Calculated properties

WC gives FeNi2Te4 (space group Fd-3m, cubic) (remark: doubtful: it includes the strain energy of another functional's geometry) an E_form of -0.15 eV atom⁻¹.
Experimentally, CuGaTe2 (I-42d) has a formation enthalpy of -168.2 kJ/mol. PBE gives CuGaTe2 (space group I41/amd, tetragonal) an E_form of -0.05 eV atom⁻¹.
PBEsol predicts that Na2CoCrO4 (space group P-3m1, trigonal) (remark: doubtful: it includes the strain energy of another functional's geometry) has an E_form of -1.78 eV atom⁻¹.
rVV10 predicts that AlB3N4 (space group Amm2) has an E_form of -0.94 eV atom⁻¹.
LDA predicts that PbSi5Ge6 (space group P3m1, trigonal) (remark: doubtful: it includes the strain energy of another functional's geometry) has an E_form of 0.12 eV atom⁻¹.
PBEsol predicts that Ni4GeSi3 (space group Pm) has an E_form of -0.53 eV atom⁻¹.
PBEsol predicts that ordered Hf0.5Zr0.5Se2 (space group Cmmm, orthorhombic) has an E_form of -1.18 eV atom⁻¹.
RPBE predicts that an ultrathin sheet of Bi2Ga4Se6Te3 has an E_form of -0.32 eV atom⁻¹.
PBE gives Cs2Zn3N2S (space group P6/mmm, hexagonal) an E_form of -0.14 eV atom⁻¹.
r2SCAN gives Pb2CoSe2Te (space group P3m1, trigonal) (remark: doubtful: it includes the strain energy of another functional's geometry) an E_form of -0.28 eV atom⁻¹.
r2SCAN gives PbTiO2Se (space group P4/mmm) an E_form of -1.80 eV atom⁻¹.
rev-vdW-DF2 predicts that SnCd4SeTe4 (space group R3m, rhombohedral) has an E_form of -0.33 eV atom⁻¹.